With HISS, we obtain for a molecule of O2 occupying an interstice of the amorphous Ga2O3 network (void-adjacent site where it sits as triplet O2 in charge state 0, neither O bonded to a metal, E_F at the CBM, relative to O2 gas) (remark: a learned potential made the glass; not checked against measurements, and a related check on crystals missed; without dispersion; one site in one model) a formation energy (charge 0) of 0.91 eV, a formation energy (charge -1) of -1.03 eV and a formation energy (charge -2) of -2.49 eV.

With optB88-vdW//r2SCAN+rVV10, we obtain for the reaction O-H* + MoCl5 → O-MoCl4* + HCl at a full inhibitor layer of ethanol (bound by EtOH + OH* → C2H5O* + H2O; 5.6 per nm²), less one molecule per cell, on Cu2O(100) slab with 5.6 bridge-bonded OH per nm² (native Cu oxide model) (1.43 nm² of surface per supercell) (remark: not checked against measurements; an unconfirmed saddle) a transition-state energy (relative to the separated reactants) of -0.63 eV, an activation barrier (from the adsorbed state) of 0.79 eV and a shift of the transition-state energy by the inhibitor (inhibited less uninhibited surface, each at its best site) of 1.10 eV.

With LAK on r2SCAN geometries, we obtain for an O atom (of a hydroxyl; neighbours In at 2.15 Å (which has 6 O), In at 2.19 Å (5 O); H at 0.972 Å; 0.97 Å from the defect) at interstitial H (charge -1; as a hydroxyl; nearest metals In at 2.6 Å, In at 2.6 Å, In at 3.2 Å, Ga at 3.2 Å and In at 3.3 Å) in amorphous ternary oxide containing indium and gallium in a mole ratio of 3 to 1 (remark: such values missed their lab check; a learned potential made the glass; it may ionize in a larger cell; metals trap two of the electrons, and in HSE06 such forms are almost never as stable as charge +1) a quadrupole coupling C_Q of ¹⁷O of -7.11 MHz and a field-gradient asymmetry η of 0.38.

With r2SCAN meta-GGA, we obtain for an interstitial Al atom (Al_i) in Si2CN4 (Aea2) (remark: the spin is unsure; a lower state may be missing) a local moment on the Al atom (charge 0, in its PAW sphere) of 0.00 μB and a local moment on the Al atom (charge -4, in its PAW sphere) of 0.00 μB.

Calculations on TaF5 + Al(CH3)3 → Ta(CH3)F4 + Al(CH3)2F (gas-phase ligand exchange) with ωB97X-D3(BJ) yield a reaction entropy at 298 K and 1 bar of 20.4 J/(mol K) and a zero-point contribution to the reaction enthalpy of 1.2 kJ/mol.

With PBE0-D3(BJ)//ωB97X-D3(BJ), we obtain for the InI2 + I⁺ + 2e⁻ channel in the electron ionization of gas-phase InI3 (remark: not checked against measurements) a thermochemical threshold energy at 0 K of 12.90 eV.

Calculations on Ce-doped t-ZrO2 (P42/nmc, 6.25% Ce on cation sites) (epitaxial constraint: polar phase (001), biaxial strain +2%, orientation of lowest energy for this phase, 1 SQS, Zr30Ce2O64) with r2SCAN+rVV10 (remark: the tetragonal cell is distorted, and is tetragonal only on average) yield a mean Born effective charge of Ce of 5.48 e, a mean Born effective charge of Zr of 5.25 e and a mean Born effective charge of O of -2.63 e.

Calculations on P-doped SiGe (F-43m, 2.2×10²⁰ cm⁻³, 0.926% of Si sites substituted) (ordered alloy supercell, periodic charge-neutral doping, pristine r2SCAN lattice constants, SOC not included) with r2SCAN meta-GGA (remark: the same calculation in HSE06 missed its lab check) yield a theoretical change in the band gap (undoped host with as many electrons in jellium) of -0.002 eV, an optical effective mass (undoped host with as many electrons in jellium) of 0.315 m_e and a unscreened plasma energy (undoped host with as many electrons in jellium) of 0.974 eV.

With CCSD(T)//ωB97X-D3(BJ), we obtain for the dissociation of an isolated CoF(CO)2 molecule into Co(CO)2 and F⁻ upon capture of a free electron (remark: not checked against measurements) a thermochemical threshold energy at 0 K of 1.15 eV.

Calculations on an O vacancy with added N near the interface of SiO2 on Si0.5Ge0.5(001) strained to Si (at a depth of 0.3 Å in the Si0.5Ge0.5 from interface 1) with HSE06 hybrid DFT (remark: one site in one model; one charge is only metastable; this method missed its lab check) yield a transition level above valence band of Si0.5Ge0.5 (0/-1) of -0.18 eV.

Calculations on P on Si's site next to interstitial H in HfSiO4 (I41/amd) (charge 0, Cs symmetry, local vibrational mode: the 2nd highest of 6, a bend or wag of H across its bond to P) with r2SCAN meta-GGA yield a share of the mode's kinetic energy (on the defect's H) of 0.94, a share of the mode's kinetic energy (on an O 1.63 Å from the defect's P) of 0.03 and an angle of the motion from the c axis (for the defect's H) of 29 degrees.

With r2SCAN+rVV10//rev-vdW-DF2, we obtain for the reaction Cu(acac)2* → Cu(acac)* + acac* on Al-terminated θ-CuAl2(001) precovered with 15.9 Al per nm² (1.83 nm² cell, acac: acetylacetonate) (remark: the same calculation in rev-vdW-DF2 missed its lab check on clean surfaces' barriers; the saddle is mainly another motion than the bond's breaking; the clean surface's value is doubtful) an energy of the transition state less that on the clean surface, both relative to the gas of -0.16 eV.

With rev-vdW-DF2, we obtain for the reaction SiCl3I* → SiCl2I* + Cl* on Si-terminated HfSi(210) (axes b < c < a) (remark: this method missed its lab check; it probably has a faster way to split; no saddle was found on the path) an energy of the proposed path's top relative to the gas-phase reactant of -2.14 eV.

With r2SCAN meta-GGA, we obtain for the [010](101) symmetrical tilt boundary in rutile-type TiO2 (remark: not checked against measurements; may depend on the cell's size; a lower structure may exist) a grain boundary energy of 0.039 J/m² and an excess volume per area of -0.03 Å.

With transition-state theory on RPBE//r2SCAN+rVV10, we obtain for the reaction GeH4(g) + H* → GeH3* + H2(g) (exchange with a surface group; the molecule's Ge atom gives one of its own H atoms to the leaving group, and takes the surface's) at a surface Si atom on (2×1) phase of H-covered Si(001) (slab model with a 2.36 nm² lateral cell) (remark: not checked against measurements) a log10 of the rate of crossing the barrier in s⁻¹ (from the gas at 1 Torr, per free site, 400 °C) of -11.4, a log10 of the rate of crossing the barrier in s⁻¹ (from the gas at 1 Torr, per free site, 600 °C) of -7.6, a log10 of the rate of crossing the barrier in s⁻¹ (from the gas at 1 Torr, per free site, 800 °C) of -5.2 and a log10 of the rate of crossing the barrier in s⁻¹ (from the gas at 1 Torr, per free site, 1000 °C) of -3.4.

With optB88-vdW//rev-vdW-DF2, we obtain for CH3C(C)CHC(CH3)CH2O adsorbed on Ru(10-11) (remark: the same calculation in rev-vdW-DF2 missed its lab check) a formation energy (against CH4(g), H2O(g) and H2(g)) of 4.56 eV.